[r²SCAN+rVV10] GaN(10-10) terminated by Ga–NH2 and N–H groups (one per surface Ga and N, respectively), reaction NH2* + H2O2 → OOH* + NH3 (surface group's replacement), simulation box cross-sectional area: 0.99 nm2: zero-point energy correction to the activation barrier from the adsorbed state = 0.03 eV, ZPE(TS) − ZPE(separated reactants) = 0.11 eV, ZPE correction to the pre-reaction adsorption energy = 0.08 eV, zero-point contribution to the reaction energy, with reactants and products each at infinite separation = -0.04 eV
[LAK on r²SCAN geometries] amorphous In-Ga-Zn-O (In:Ga:Zn = 1:1:2), In atom (bonded to 6 O at 2.07 to 2.52 Å), defect-free quenched configuration #8 (remark: such values missed their lab check, which had only other elements; a learned potential made the glass): C_Q (e²qQ/h) of ¹¹⁵In = 336 MHz
[HISS] near-interface N_O plus H in an a-Al2O3/a-InGaZnO4 stack, distance from interface 1 into the amorphous InGaZnO4: 6.5 Å (remark: one site in one model; shallow levels aren't counted; the passivant doesn't stay bonded at the defect; includes a wider rearrangement of the stack; a more oxidized form may be more stable; its depth differs with its charge): stable charge state at the VBM of amorphous InGaZnO4 = 6 e, q(EF = E_CBM), a-InGaZnO4 = 0.00 e
[ωB97M-V/SMD//B3LYP-D4] aqueous etching reaction in which HF acts with H3PO4 to split the Si–N bond of Si(NH2)3-N(SiH3)2 (a model cluster for Si3N4), associative mechanism, 3 additional explicit waters, preformed etchant complex at 1 mol/L (remark: this method missed its lab check; in ωB97M-V/SMD it lies below a neighboring minimum, so is no barrier from that side): Gibbs free energy of TS6 relative to the free reactants at 25 °C (H transfer) = -67.6 kJ/mol